In3GaAlSb5 (space group Pm) | GGA-PBE | formation energy referenced to the Cm phases of Ga4AlSb5 and In4AlSb5 6.102 meV atom⁻¹
In5Ga3Al2Sb10 (space group Pm) | r²SCAN | formation energy referenced to the Cm phases of Ga4AlSb5 and In4AlSb5 9.651 meV atom⁻¹